Simulation summary

crystal; symmetry; system; functional; remark; result
SiOₓ glass (x = 1.75, simulated as Si40O70); -; one NH3 molecule, lowest-energy solute site in one amorphous cell, centred 2.49 Å from the nearest atom of the solute-free host, minimum solute–host separation r(H–O) = 2.21 Å; r²SCAN on r²SCAN+rVV10 geometries; "not checked against measurements; the glass is a bond-switching model"; solution energy (from the free gas, negative if bound) -0.44 eV
clean GaN(10-10) slab; -; "band of the torsion of CH3 bonded to N (mixed with the skeletal bend at Ga bonded to four N; motion of the slab's own bonds; one mode per cell) at the reacting site after the step SiMe3(NMe2) → SiMe3* + NMe2*, 1.0 nm² supercell"; PBEsol; "not checked against measurements; the product may have lower forms; less sure, as it couples to atoms that were held"; infrared intensity (per cell, field normal to the surface) 1.0 km/mol
gallium arsenide (GaAs); F-43m, No. 216; non-dissociated screw dislocation, Burgers vector b = 1/2⟨110⟩, ξ = ⟨110⟩, lowest-energy core configuration among those tried, dipole supercell, d_core–core = 20 Å; dielectric-dependent r²SCAN hybrid on r²SCAN geometries; the same calculation in HSE06 missed its lab check; "highest filled level above the bulk valence band (with a bulk gap of 1.37 eV) 0.13 eV; lowest empty level above the bulk valence band (with a bulk gap of 1.37 eV) 1.21 eV"
the transition state for diffusion of B into the Si-terminated NiSi2(111) surface; -; 2.0 B atoms/nm², between its most stable site on the surface and that up to 2.58 Å deep; rev-vdW-DF2; "rough, as the saddle is mainly a motion of other atoms; the saddle leads to a state with a displaced host atom"; "vibrational frequency of B in the fixed host (lower of two modes across the path) 418 cm⁻¹; vibrational frequency of B in the fixed host (higher of two modes across the path) 655 cm⁻¹"
Ti(CH3)Cl3* splitting into TiCl3* and CH3* on the (111) facet of C54-TiSi2, Si-terminated, with 8.8 Si per nm² preadsorbed; -; 1.36 nm² surface supercell; harmonic transition-state theory on RPBE//rev-vdW-DF2; "may be too fast, as any rise to the separated fragments isn't counted; the reactant is unbound in this method, so this means little"; "log10 of the forward rate constant in s⁻¹ (200 °C) 8.4; log10 of the forward rate constant in s⁻¹ (300 °C) 9.0; log10 of the forward rate constant in s⁻¹ (400 °C) 9.5"
cubic BAs; F-43m; Sb on B's site, net spin 1 μB at charge +1 and 0 μB at charge 0; DD-r²SCAN; "from an extrapolated curve; such barriers missed their lab check, and real ones can be far lower"; classical capture barrier from the configuration-coordinate curves (hole capture at charge 0) 2.26 eV
hydroxylated monoclinic HfO2(001), with 7.6 bridging OH per nm²; -; "Cl atom (in CH3AlCl; bonded to Al, and to Hf of the surface; accepting an H bond from O) of the adsorbed product of the step O-H* + AlMe2Cl → O-AlMeCl* + CH4, coverage 0.95 per nm²"; r²SCAN+rVV10; the product may have lower forms; "bond length Cl-Al 2.36 Å; bond length Cl-Hf (to the surface) 2.68 Å; hydrogen-bond length from H to its acceptor (accepted from O) 2.34 Å; height above the adsorbate-free surface's top heavy atom 1.2 Å"
4H-silicon carbide; -; scandium–vacancy complex (Sc_Si–V_C), 4H polytype, charge -2, spin 1/2, on the hexagonal site of C and the quasi-cubic site of Si, about Cs symmetry, nucleus: Si with 4 C at 1.87 to 1.89 Å, 5.83 Å from the atom with the most spin, mean of 2 alike; r²SCAN on HSE06 geometries; "rough, as it's sensitive to the k-mesh; the isotropic part lacks core polarization"; "isotropic ²⁹Si hyperfine coupling a -9.96 MHz; axial ²⁹Si hyperfine coupling b (A∥ = a + 2b) -0.33 MHz"
amorphous mixed oxide of indium, gallium and zinc in the atomic proportions 4:2:3; -; "O atom (bonded to 2 In, 1 Ga and 1 Zn; 3.19 Å from the defect) at an O vacancy (charge 0; the missing O was bonded to 1 In, 1 Ga and 1 Zn; nearest metals Ga at 1.7 Å, Zn at 1.9 Å, In at 2.4 Å, Zn at 3.0 Å and Zn at 3.5 Å)"; r²SCAN; "such values missed their lab check; a learned potential made the glass"; "quadrupole coupling C_Q of ¹⁷O 3.10 MHz; field-gradient asymmetry η 0.83"
Ni2Al3 intermetallic; P-3m1, No. 164; copper diffusion by exchange with a vacancy, on the Ni sublattice, in a pair with one Ni vacancy; RPBE on r²SCAN geometries; the same calculation in r2SCAN missed its lab check; activation energy of diffusion at a fixed vacancy concentration 2.50 eV
θ-Al2O3; C2/m; Mg on Al's site next to interstitial H, charge -1, spin 1/2, on the Al site with 6 O at a mean 1.93 Å, about C1 symmetry, nucleus: O with 3 Al at 1.79 to 1.95 Å and 1 Mg at 2.07 Å, 2.3 Å from the atom with the most spin; r²SCAN on HSE06 geometries; this charge is never the stable one; "quadrupole coupling eQVzz/h of ¹⁷O 2.29 MHz; net spin on the atom (in its Voronoi cell) 0.032 electrons"
InGaZnO4 with an amorphous structure; -; one Ne atom; rev-vdW-DF2 on r²SCAN+rVV10 geometries; "not checked against measurements; a learned potential made the glass"; solution energy at the lowest site (from the free gas, negative if bound, median over 5 cells) 0.69 eV
O vacancy near the interface of the (001) face of monoclinic HfO2 on amorphous SiO2; -; 0.8 Å into the monoclinic HfO2 from interface 2, total charge 0, reaction: among the atoms of the O vacancy + H2, a step that forms Hf-H; RPBE; "one path at one site in one model; a more direct path may be much lower; a doubtful saddle; no saddle lies above both ends; not checked against measurements"; energy of the transition state relative to the neutral site alone and H2 in the gas 0.34 eV
amorphous indium aluminum oxide (In:Al = 2:1 in atomic ratio) with interstitial hydrogen; -; site-averaged value; HISS; "a learned potential made the glass; not checked against measurements; only 6 of 12 sites gave a value; in r2SCAN it would probably ionise first at most sites; a larger cell would probably lower r2SCAN's barrier at some sites"; lowest single-hop barrier (charge -1, from H on metal to a hydroxyl) 1.22 eV
silicon carbodiimide nitride (Si2CN4); Aea2, No. 41; copper substituting for silicon, using elemental reference phases for the atomic chemical potentials; HSE06; not checked against measurements; formation energy with Fermi level at valence band top (charge -3) 16.31 eV
H_i near the interfaces of ZrO2 with a SiO2 interlayer on Si(001); -; 0.7 Å into a-SiO2 from interface 2 (first SiO2-ZrO2 interface), bonded to 1 O for q = +1, to 2 Zr for q = -1; HISS; "one site in one model; one charge is only metastable; the H stays a proton, with its electrons on the stack's own atoms; the same calculation in HSE06 missed its lab check"; transition level above valence band of Si (+1/0) 1.51 eV
cubic scandium oxide; -; sodium substituting for scandium, at the 8a Wyckoff position with 6 O nearest neighbours, average distance 2.12 Å; DD-RSH-CAM; "the carriers may be the host's own; a charge may not be stable; a further charge may be stable"; highest stable charge 2 e
aluminum fluoride (AlF3); -; F primary knock-on atom (PKA), α-AlF3 lattice, atom bound to 2 Al, 176-atom simulation cell, 0 K, knock-on along [0.76 0.24 -1 0.91], 28° from the nearest bond direction, trajectory line passing 0.7 Å from the F atom 5.0 Å in front, single simulation with 46.9 eV given to the recoil; r²SCAN; not checked against measurements; energy stored in the relaxed damage 5.55 eV
(CH3)2NNH2/Ru(0001) with 1.3 preadsorbed C6H5C2H5 per nm²; -; 1.59 nm² cell, PhEt: ethylbenzene; r²SCAN+rVV10//rev-vdW-DF2; the same calculation in rev-vdW-DF2 missed its lab check on clean surfaces; adsorption energy (negative if bound) -1.64 eV
the reaction ScCp3* → ScCp2* + (Cp)* on Al/Sc-terminated Al3Sc(111) precovered with 2.5 (Cp) per nm²; -; 2.03 nm² cell; optB88-vdW//rev-vdW-DF2; "the same calculation in rev-vdW-DF2 missed its lab check on clean surfaces' barriers; any barrier to entering the layer is left out; only an estimate, as no saddle converged"; energy of the transition state relative to the gas-phase reactant -0.43 eV
bilayer of H-MoSTe (Te-Mo-S from the bottom) on MoSe2 sliding from AbA BcB to AbA CaC stacking; -; stacking listed bottom to top, anions in uppercase, layers strained to a common in-plane lattice constant; LDA; not checked against measurements; "lattice constant 3.268 Å; change in the electrostatic potential step (vacuum above minus below) 98.8 mV; switchable 2D polarization (half the magnitude of the change in the vertical dipole per area) 0.437 pC/m; sliding barrier (out of AbA CaC stacking) 24.20 meV per unit cell; sliding barrier per area (out of AbA CaC stacking) 2.617 meV/Å²; sliding barrier (out of AbA BcB stacking) 13.64 meV per unit cell"
Cl on O's site in amorphous Ga-Zn oxide (Ga:Zn = 2:1); -; at an O site originally bonded to Ga at 1.94 Å, Zn at 1.97 Å, Zn at 1.98 Å, Ga at 2.13 Å; r²SCAN; "a learned potential made the glass; not checked against measurements; one site in one model"; Fermi level, counted upwards from the conduction band minimum, at which the ion takes two electrons and parts into a neutral O vacancy and a distant ion (charge +1) 0.17 eV
bilayer α-In2Se3-type In2S3 with neither fourfold side at the interface, sliding from AbBcA BaCcB to AbBcA CbAaC stacking; -; with +2% biaxial strain applied, stacking notation starts at the bottom, capitals mark anions; r²SCAN+rVV10; not checked against measurements; "2D elastic constant C11 of one layer 76.2 N/m; 2D elastic constant C12 of one layer 30.0 N/m"
bare Ir(111); -; ordered monolayer of the phosphonic acid C12H27O3P (R-PO(OH)2 → RPO3* + H2, R = dodecyl), 3.93 molecules per nm², 1 per cell; optB88-vdW on rev-vdW-DF2 geometries; "not checked against measurements; noisy by about 0.05 eV"; work function of the uncoated surface 5.77 eV